Simulation summary

* O dangling bond (backed by three Hf) with added H near the interface of amorphous HfO2 on monolayer WS2, 1.9 Å into the a-HfO2 from interface 1: r²SCAN+rVV10 (remark: one site in one model; shallow levels aren't counted; a lower structure may be missing) equilibrium defect charge for any Fermi-level position within the band gap of monolayer WS2 0.00 e